hybrid DFT (HSE06) gives triclinic Hf$_7$TiO$_{16}$ [P$\bar{1}$, #2] an E$_f$ of -3.56 eV atom⁻¹.
DFT (r2SCAN) gives Zn2TaN3 [Cmc21] an E$_f$ of -0.68 eV atom⁻¹.
DFT (r2SCAN) predicts that monoclinic Pt$_5$B$_2$ [C2/c, #15] has an E$_f$ of -0.22 eV atom⁻¹.
DFT (r2SCAN) predicts that cubic ScCu$_4$Sn [F$\bar{4}$3m, #216] has an E$_f$ of -0.21 eV atom⁻¹.
DFT (r2SCAN) gives rhombohedral Sc$_3$SbSe$_2$ [R$\bar{3}$m, #166] an E$_f$ of -1.56 eV atom⁻¹.
DFT (LDA) predicts that half-Heusler YAuPb has an E$_f$ of -0.78 eV atom⁻¹.
HSE06+D3 gives monoclinic GeS$_2$ [P2$_1$/c, #14] an E$_f$ of -0.39 eV atom⁻¹. In experiments on GeS2 (phase not stated), the formation enthalpy is -125.4 kJ/mol (298 K).
r²SCAN+rVV10 gives ScInTe3 [R3m] an E$_f$ of -0.91 eV atom⁻¹.
r²SCAN+U gives orthorhombic Co$_7$O$_2$(AsO$_6$)(AsO$_4$) [Imma, #74] an E$_f$ of -1.39 eV atom⁻¹.
r²SCAN+rVV10 predicts that tetragonal Hg$_2$SiTe$_4$ [I$\bar{4}$, #82] has an E$_f$ of -0.15 eV atom⁻¹.
DFT (r2SCAN) predicts that monoclinic CaLaGa$_3$OS$_6$ [P2$_1$, #4] has an E$_f$ of -1.67 eV atom⁻¹.
r²SCAN+U gives monoclinic Co$_2$(PO$_4$)F [Cc, #9] an E$_f$ of -2.12 eV atom⁻¹.